r2SCAN+rVV10 predicts that Bi<sub>2</sub>OSr<sub>3</sub> (Pbam) has a ρ<sub>calc</sub> of 6.33 g cm⁻³, a ΔE vs. competing phases of 73 meV atom⁻¹, a cohesive energy per atom of 3.91 eV/atom and a N(E<sub>F</sub>) of 0.06 per eV per atom.

Boltzmann transport at a constant relaxation time (r2SCAN's bands fitted to HSE06's, with spin-orbit coupling) gives CdSb<sub>2</sub> (I4<sub>1</sub>22) (temperature: 300, bands: hse06, doping: 19) a CRTA Seebeck coefficient α at 300 K for 10¹⁹ cm⁻³ electron doping of -107 μV/K, a conductivity mass of electrons (n = 10¹⁹ cm⁻³, T = 300 K) of 0.16 m_e, a N<sub>v</sub>*K* (n-type, 10¹⁹ cm⁻³, 300 K) of 1.2, a peak thermoelectric power factor (PF) for electrons at 300 K with a constant relaxation time of 10 fs of 2.0 μW/(cm K²), an n-type PF_max (best axis, 300 K, τ = 10 fs) of 3.5 μW/(cm K²) and a thermoelectric power factor (PF) anisotropy ratio, best/worst axis, with electron doping optimized for the best axis (T = 300 K) of 2.6.